Computed values

## YZr4Ru5(110) surface [P4/mmm, #123], film 6.9 angstroms in thickness
r2SCAN meta-GGA results
work function: 4.24 eV

## VPtB [Cmcm], (100) surface, 9.3 Å film
r2SCAN meta-GGA results
work function: 4.81 eV

## NbV4Pt5(110) surface [P4/mmm, #123], film 7.6 angstroms in thickness
r2SCAN meta-GGA results
work function: 4.76 eV

## Mg2PtAg3O6(100) surface [C2/m, #12], film 7.6 angstroms in thickness
GGA-PBEsol results
work function: 5.53 eV

## Ni3Au2CuSn6(11-20) surface [P-31m, #162], film 10.6 angstroms in thickness
GGA-PBEsol results
work function: 4.42 eV

## CaRhZn(010) surface [Pnma, #62], film 13.1 angstroms in thickness
DFT-LDA results
work function: 2.98 eV

## MnPt2Cu6(100) surface [C2/m, #12], film 10.5 angstroms in thickness
DFT-LDA results
remark: not the ground state
work function: 4.50 eV

## hcp Au [P63/mmc], (11-20) surface, 8.5 Å film
r2SCAN meta-GGA results
remark: doubtful
work function: 4.98 eV
experiment: Au (Fm-3m): work function 5.1 eV (approximate value)